| Formula | Space group | System | Method | Remark | Result |
|---|---|---|---|---|---|
| orthorhombic AuTa | Cmcm, orthorhombic | lattice parameters set to TaPt values | PET-OMat-S (machine-learned potential) | - | wavenumber of the lowest-lying optical phonon at the Brillouin zone centre (negative if imaginary) 64.97 cm-1 |
| monoclinic ordered Cd0.5Hg0.5BiAs | Pm, monoclinic | - | r²SCAN | doubtful: this method may have relaxed the cell to another structure than the given one | wavenumber of the lowest-lying optical phonon at the Brillouin zone centre (negative if imaginary) 37.06 cm-1 |
| orthorhombic sodium tin tribromide | Cmc21, orthorhombic | +0.5% (010) biaxial strain | r2SCAN+rVV10 | - | wavenumber of the lowest-lying optical phonon at the Brillouin zone centre (negative if imaginary) 29.68 cm-1 |
| hexagonal Al2PtHf6 | P-62m, hexagonal | P = 4 GPa | r²SCAN | - | wavenumber of the lowest-lying optical phonon at the Brillouin zone centre (negative if imaginary) 87.58 cm-1 |
| Zr3N2 | R-3m | -1.2% uniaxial strain along [1-100] | GGA-PBEsol | - | wavenumber of the lowest-lying optical phonon at the Brillouin zone centre (negative if imaginary) 108.9 cm-1 |
| tetragonal In4AgNi | P4/mmm, tetragonal | - | GGA-PBEsol | - | wavenumber of the lowest-lying optical phonon at the Brillouin zone centre (negative if imaginary) 73.82 cm-1 |
| tetragonal ordered Mg0.25Cd0.5Zn0.25Te | I-4, tetragonal | - | r²SCAN | - | wavenumber of the lowest-lying optical phonon at the Brillouin zone centre (negative if imaginary) 42.72 cm-1; directionally averaged lattice thermal conductivity κL at 300 K 5.198 W/mK; lattice thermal conductivity perpendicular to the c axis at 300 K 5.278 W/mK; c-axis lattice thermal conductivity at 300 K 5.038 W/mK; mean phonon thermal conductivity κph at 300 K, excluding phonon-isotope scattering 5.288 W/mK |
| orthorhombic ordered Ga0.75Al0.25P0.25As0.75 | Amm2, orthorhombic | biaxially strained by +1.5% in the (001) plane, cell otherwise fixed | HSE | - | wavenumber of the lowest-lying optical phonon at the Brillouin zone centre (negative if imaginary) 68.23 cm-1 |